First-principles data

Calculations on the reaction Mo(PhEt)2* → Mo(PhEt)* + PhEt* on Mo(110) precovered with 9.1 NH per nm² (1.75 nm² cell, PhEt: ethylbenzene) with harmonic transition-state theory on rev-vdW-DF2 (remark: this method missed its lab check on clean surfaces' barriers; the program warned about an electronic state; the layer has a lower arrangement that the search missed; the path may rise further; only an estimate, as no saddle converged; may be too fast, as any rise to the separated fragments isn't counted) yield a log10 of the rate constant of the forward reaction in s⁻¹ at 200 °C of -2.3, a log10 of the rate constant of the forward reaction in s⁻¹ at 300 °C of 0.3 and a log10 of the rate constant of the forward reaction in s⁻¹ at 400 °C of 2.2.

With DD-PBE0 on HSE06 geometries, we obtain for the Cl_O–Hf_Al complex in sapphire (Al2O3) (charge +1, spin 1/2, about C1 symmetry, nucleus: O with 3 Al at 1.85 to 2.05 Å and 1 Hf at 2.18 Å, 2.18 Å from the atom with the most spin) a Fermi contact hyperfine coupling a_iso of ¹⁷O of -3.66 MHz, a ¹⁷O anisotropic HFCC A_aniso (A∥ = A_iso + 2A_aniso) of -3.83 MHz, an oxygen-17 quadrupole coupling constant (QCC) of 2.28 MHz and a net unpaired spin inside the atomic Voronoi polyhedron of 0.043 electrons.

With PBE0-D4//rev-vdW-DF2, we obtain for solid Pd(C11H5F6N2)(hfac) (C11H5F6N2 has SMILES FC(F)(F)c1cc(C(F)(F)F)c(-c2ccccn2)[n-]1) (molecular crystal, SG P-1, 8 f.u./primitive cell) (remark: the same calculation in rev-vdW-DF2 missed its lab check on differences between like compounds) a sublimation energy excluding zero-point and thermal contributions of 132.4 kJ/mol, a sublimation enthalpy at 298 K, estimated as the static lattice energy magnitude minus 2RT of 127.5 kJ/mol and a change in D4 dispersion energy on sublimation (static, gas minus crystal) of 147.2 kJ/mol.

Calculations on an O atom (neighbours Zn at 1.92 Å (which has 3 O), In at 2.10 Å (5 O), Zn at 2.11 Å (5 O), In at 2.19 Å (5 O); 2.94 Å from the defect) at an O vacancy holding one H (charge +1; as H on metal; the missing O was bonded to 1 In and 3 Zn; nearest metals Zn at 1.9 Å, Zn at 1.9 Å, In at 2.4 Å, Zn at 2.8 Å and In at 3.0 Å) in amorphous In-Zn-O with In:Zn = 1:2 with HSE06 on r2SCAN geometries (remark: such values missed their lab check; a learned potential made the glass; includes a lasting rearrangement of the glass) yield an oxygen-17 quadrupolar coupling C_Q of 1.20 MHz and a quadrupole asymmetry parameter η of 0.89.

With LAK on r2SCAN geometries, we obtain for a Zn atom (bonded to 4 O; 3.44 Å from the defect) at an O vacancy with one H 3.9 Å away (charge -1; as H on metal; the missing O was bonded to 1 Ga and 3 Zn; the metals nearest to the vacant site are Zn at 1.5 Å, Zn at 1.6 Å, Zn at 1.8 Å, Zn at 2.0 Å and Zn at 3.3 Å) in amorphous Ga-Zn oxide (Ga:Zn = 1:2) (remark: such values missed their lab check; a learned potential made the glass; metals trap two of the electrons, and in HSE06 such forms are almost never as stable as charge +1; the sign means little, as η is near 1) a ⁶⁷Zn quadrupole coupling C_Q (eQV_zz/h) of 9.9 MHz.

With transition-state theory on RPBE with PBEsol's prefactor, we obtain for O_1 on Pd(100) (remark: the same calculation in r2SCAN+rVV10 missed its lab check on barriers; the slab's magnetism may be an artefact; only a scale, as the barrier is under 3 kT) a single-path hopping rate in the most favorable direction at 250 °C of 1.2e+11 s⁻¹ and a single-path hopping rate in the most favorable direction at 400 °C of 2.3e+11 s⁻¹.

With r2SCAN+rVV10, we obtain for a surface W atom (bonded to 10 W, and to 2 C of the adsorbate; 0.1 Å above the adsorbate-free surface's top heavy atom; one of 2 alike) beside intact adsorbed Pt(MeCp)Me3 on clean W(110) (surface concentration Γ = 0.88 nm⁻²) (remark: partly dissociated, with a bond stretched by over 18%; at best metastable, as a reacted form is lower) a lower end of the W–W bond-length range of 2.73 Å, an upper end of the W–W bond-length range of 3.22 Å, a minimum substrate–adsorbate bond length d(W–C) of 2.25 Å and a longest W–C(ads) bond length of 2.63 Å.

Calculations on an O atom (neighbours Ga at 1.78 Å (which has 4 O), Ga at 1.97 Å (6 O), Ga at 2.00 Å (6 O)) in glassy Ga2O3 (pristine, quenched model 8, 1 eV broadening, energies calibrated against the measured ZnO peak) with r2SCAN with half a core hole (remark: such values missed their lab check; a learned potential made the glass) yield a photon energy at which the O K-edge absorption cross section first reaches 0.25 Mb of 532.40 eV, an O K-edge XAS centroid (528–548 eV) of 539.35 eV, an O K-edge XANES peak energy (peak 1 of 3) of 535.1 eV, a hν at the 2nd of 3 O K-edge absorption maxima of 539.3 eV and an O K-edge XANES peak position (peak 3 of 3) of 546.5 eV.

Calculations on a free-standing (110)-cut membrane of rutile-structured SnO2 (P42/mnm) comprising 4 cationic layers (2×1 in-plane cell, uptake of 2 HF per face per 43 Å²) with one-shot HSE06 on r2SCAN+rVV10 orbitals and geometries (remark: this method missed its lab check; sensitive to the arrangement of H; the k-mesh can miss a band edge) yield a mean bulk-based ionization potential (IP) of the top and bottom surfaces of 9.40 eV.

Calculations on CdTe (F-43m) at a substitutional Cu doping level of 9.0×10²⁰ cm⁻³ (Cd-site dopant fraction x = 6.25%) (without spin-orbit coupling, r2SCAN+rVV10 cell size and shape kept as before doping, periodically spaced neutral dopants) with r²SCAN (remark: not checked against measurements) yield a height of the valence-band maximum (VBM) above the Fermi energy of 0.153 eV and an energy difference between the conduction band edge and the Fermi level (Ec − EF) of 1.223 eV.

With r2SCAN+rVV10, we obtain for the band of the antisymmetric deformation of CH3 bonded to O (4 modes per cell) at the reacting site after the step Si-H* + SiPh(OMe)3 → Si-SiPh(OMe)2* + MeOH on H/Si(100)-(2×1) at 1 ML coverage (one H on each dimerized Si) (lateral cell size 1.2 nm²) (remark: not checked against measurements; the product may have lower forms) an IIR per cell (E ⊥ surface) of 4.7 km/mol.

Calculations on a Ga atom (in a molecule with no bond to the surface; bonded to 3 C) of intact adsorbed GaEt3 on Ru(0001), with a full layer of H in fcc hollows (coverage 0.99 per nm²) with PBEsol ΔSCF on r2SCAN+rVV10 geometries (remark: its lab check passed, but had no case like this; its calibration, in a metal, may not carry over; a charge-transfer final state, so the main line may lie higher) yield a Ga 2p3/2 core-level binding energy relative to EF (calibrated against one experimental peak) of 1116.06 eV.

Calculations on B on Ga's site next to Mg on Ga's site in wurtzite GaN (P63mc) (in its lowest form at each charge) with HSE06 (remark: not checked against measurements) yield an algebraically smallest eigenvalue of Pij, the elastic dipole tensor, in the -1 charge state with EF at the valence-band edge (positive if the crystal expands) of -14.6 eV, an intermediate principal double-force moment of the defect (elastic dipole, positive = expansive), charge -1, Fermi level at the top of the valence band of -12.4 eV and a largest principal value of the elastic dipole tensor in charge state -1 with the Fermi level at the VBM (positive for lattice expansion) of -11.9 eV.

Calculations on a vacancy of O next to a vacancy of O in alpha-quartz SiO2 (P3221) (net spin 1 μB at charge +1 and 0 μB at charge 0, in a metastable form at charge +1) with DD-r2SCAN (remark: one charge is never the lowest (negative U)) yield a mass-weighted structural difference ΔQ = (Σ mi ΔR_i²)^½ between charge states +1 and 0 of 2.63 amu^½ Å and a maximum atomic displacement between charge states +1 and 0 of 0.27 Å.

Calculations on the reaction CH3CH(CH3)OH* → CH3CH(CH2)OH* + H* on Rh(111) precovered with 1.9 (Cp) per nm² (1.57 nm² cell) with harmonic transition-state theory on rev-vdW-DF2 (remark: this method missed its lab check on clean surfaces' barriers; any barrier to entering the layer is left out; may be too fast, as any rise to the separated fragments isn't counted) yield a log₁₀ of the reaction probability per gas-surface collision at 300 °C, without blocking by the layer of -3.5.

Calculations on O interstitial near the amorphous HfO2/amorphous InGaZnO4 interface (3.2 Å into the amorphous HfO2 from interface 2, bonded to 1 Hf + 1 O at charge +2, bonded to 1 Ga + 2 In + 1 Zn at charge -2) with HISS (remark: one site in one model; a metastable level in HSE06; the defect moves or rebonds away from this site; its depth differs with its charge; the same calculation in HSE06 missed its lab check) yield a (0/-1) charge transition level above the a-InGaZnO4 VBM of 3.40 eV.

Calculations on Re_Si in 4H-SiC (#186) (4H polytype, charge +1, spin 1, on the quasi-cubic site of Si, about C3v symmetry, nucleus: C with 4 Si at 1.87 to 1.90 Å, 4.75 Å from the atom with the most spin, mean of 6 alike) with HSE06 yield a carbon-13 contact hyperfine coupling of 1.44 MHz, a b(¹³C) (where A∥ = a + 2b) of 0.23 MHz and a net unpaired spin inside the atomic Voronoi polyhedron of 0.002 electrons.

With RPBE//rev-vdW-DF2, we obtain for the surface reaction CCF_ads → CF_ads + C_ads over Ir(100) a forward barrier Ea,fwd, referenced to the adsorbed reactant of 0.99 eV.

With r2SCAN+rVV10, we obtain for Al/H co-substituted polar orthorhombic Hf0.5Zr0.5O2, Al at 6.25% of the cation sublattice and H at 3.12% of the anion sublattice (all stresses relaxed to zero, one SQS model Hf15Zr15Al2O62H2, homogeneous (not domain-wall) switching with polar and spacer layers swapped) (remark: not checked against measurements) a total energy change on polarization reversal with the dopant configuration frozen of 34.0 meV per formula unit and a Ps = ΔP/2 along the c axis of 45.2 μC/cm².

With r2SCAN-D4//ωB97X-D3(BJ), we obtain for the gas-phase dissociative electron attachment e⁻ + Mg(SiMe3)Cl → Mg(SiMe3) + Cl⁻ (remark: not checked against measurements) a thermodynamic threshold energy at 0 K of 1.26 eV.

With binary-encounter-Bethe (BEB) theory on Hartree-Fock orbitals with an ωB97M-V threshold, we obtain for gaseous Mo(C2H4)(CO) (name: carbonyl(ethylene)molybdenum) (remark: not checked against measurements; a ground state's spin is unsure) a total ionisation cross section σ_ion for 8 eV electrons of 0.309 Å² and a total ionisation cross section σ_ion for 10 eV electrons of 1.05 Å².

With rev-vdW-DF2, we obtain for Ti(cyclo[CCHCHCHCH])(CH3)2Cp adsorbed on Si/Ti-terminated Ti5Si3(0001) (remark: the program warned about an electronic state; an adsorbate's ring lies on the surface, and has nearly left its metal) a d_min(Ti–Si), adsorbate Ti to surface Si of 2.70 Å, a minimum Ti(ads)-Ti(surf) bond distance of 3.14 Å, a d_min(C–Ti), adsorbate C to surface Ti of 2.31 Å, a d_min(H–Ti), adsorbate H to surface Ti of 1.97 Å, a d_min(C–Si), adsorbate C to surface Si of 2.07 Å and a largest Ti-C bond length inside the adsorbate of 2.39 Å.

Calculations on Si3H8 on Si-terminated NbSi2(10-12) with 6.5 Br atoms per nm² preadsorbed (simulation cell of 1.53 nm² in the surface plane) with rev-vdW-DF2 (remark: this method missed its lab check on clean surfaces; the surface itself rearranges; an adsorbed state may be short-lived; it may split as it lands; it binds differently on the clean surface) yield a change in adsorption energy relative to the clean surface (positive = weaker binding) of 1.10 eV.

Calculations on lutetium antisite on the silicon site paired with silicon interstitial in orthorhombic LuSi (#63) (lowest-energy structure identified) with PBEsol + dilute-defect thermodynamics with r2SCAN vibrations (remark: not checked against measurements) yield a log10 of the equilibrium defect concentration per lattice site at 400 °C in the stoichiometric crystal of -44.2, a lg cd at thermal equilibrium, 400 °C, +0.2 at.% Lu off stoichiometry, cd per lattice site of -30.4 and a lg cd at thermal equilibrium, 400 °C, +0.2 at.% Si off stoichiometry, cd per lattice site of -51.5.

With G0W0 from r2SCAN + r2SCAN relaxation energies, we obtain for N_i in cubic ordered Mg0.125Zn0.875Se (#216) (chemically ordered alloy) (remark: a lower state may be missing; the host's gap may be too narrow; not converged with the cell's size; not checked against measurements) a (0/−) level relative to the valence band maximum of 1.93 eV.

Calculations on a Ga dangling bond (backed by two As and one O) with added O near the interface of Al2O3 on cation-terminated In0.5Ga0.5As(001) (0.4 Å deep in In0.5Ga0.5As, from interface 1 at its cation-terminated top (001) face bordering Al2O3) with HSE06 (remark: one site in one model; the passivant also bonds to other atoms) yield a net spin moment, q = +1 of 0.00 Bohr magnetons, a shortest bond length of the O atom, to As, charge state +1 of 1.777 Å and an intrinsic atomic orbital (IAO) partial charge of O in charge state +1 of -0.79 e.

Calculations on the aqueous hydrolysis of the germanium model compound GeH2(GeH3)-GeH3 at the Ge-Ge bond (4 additional explicit water molecules, pure water, direct pathway without an adduct) with PBE0-D3(BJ)/SMD//B3LYP-D4 (remark: this method missed its lab check; in ωB97M-V/SMD it lies below a neighboring minimum, so is no barrier from that side) yield a ΔG(separated reactants → TS2) at 25 °C (H transfer) of 153.4 kJ/mol.

With r²SCAN, we obtain for an In atom (bonded to 4 O; to 5 O without the defect; 3.40 Å from the defect) at an O vacancy (charge 0; the missing O was bonded to 1 In, 1 Ga and 1 Zn; nearest metals In at 1.3 Å, Ga at 1.7 Å, Zn at 3.2 Å, In at 3.4 Å and Zn at 3.5 Å) in amorphous In-Ga-Zn oxide (In:Ga:Zn = 1:2:1) (remark: not checked against measurements; a learned potential made the glass; includes a lasting rearrangement of the glass; with the core hole its sign may differ) an initial-state contribution to the In 1s binding energy shift from the average over In atoms in the defect-free film of 0.17 eV and an In 1s binding energy shift in the initial-state approximation, relative to the same atom without the defect of 0.32 eV.

With r2SCAN ΔSCF on r2SCAN+rVV10 geometries, we obtain for a Si atom (in H8NSi3; bonded to 3 H and N) of reacted trisilylamine (split into H8NSi3 (on Cu) and H (on Cu)) on bare Cu(100) (coverage 0.99 per nm²) (remark: its lab check passed, but had no case like this; other products may be lower) a Si 2p3/2 core-level binding energy relative to EF (calibrated against one experimental peak) of 101.12 eV.

With r²SCAN, we obtain for Zr substituting for Cu at the Σ5 (310)[001] symmetric tilt grain boundary in θ-CuAl2 (one solute atom per 0.91 nm²) (remark: not checked against measurements; a lower, rearranged form isn't counted; may depend strongly on the coverage) an energy change on moving the solute from a substitutional site in bulk CuAl2 to the most stable segregation site of -1.41 eV.

Calculations on gaseous LaCl3(CO)⁺ (doublet, cation of: carbonyltrichlorolanthanum) with ωB97X-D3(BJ) yield a largest Cl–La–Cl bond angle of 113 deg.

With PBEsol on rescaled r2SCAN geometries, we obtain for He trapped at a vacancy of Sc in ScAl (Pm-3m) (He next to 8 Al and 6 Sc) (remark: not checked against measurements) a vacancy trapping energy of interstitial helium neglecting zero-point energy (positive when trapping is favorable) of 1.71 eV and a trapping energy of interstitial helium at the vacancy (positive if trapping is favourable, including r2SCAN zero-point energy) of 1.74 eV.